Simulation summary

formula & system & theory & result \\
\hline
L21 MnCo2Ti & - & DFT-LDA & total magnetic moment per atom 1.18 Bohr magnetons per atom \\
double perovskite barium zinc tungstate & +1.2% biaxial strain in the (110) plane & HSE06 hybrid DFT & calculated minimum direct band gap 4.592 eV; energy difference ΔE with respect to the unstrained lattice 3.072 meV/atom; ⟨σ_∥⟩ (tension positive) 3.009 GPa \\